Calculated properties

According to rev-vdW-DF2, dissociation of adsorbed CH3O into CH3* and O* on Si-terminated t-MoSi2(112) (tetragonal) (remark: this method missed its lab check) has a transition-state energy relative to the adsorbed reactant of 2.00 eV.
At the r2SCAN+rVV10//rev-vdW-DF2 level, the elementary step cyclo[CCCH2CH2CCHCH2CH2]* → cyclo[CCCH2CH2CHCCH2CH]* + H* on the Ir(211) surface (remark: the same calculation in rev-vdW-DF2 missed its lab check) shows a transition-state energy relative to the adsorbed reactant of 0.73 eV.